According to DFT (PBEsol), the (001) surface of Hf2N (space group Pnnm) (8.0 Å film) has a vacuum work function of 3.35 eV.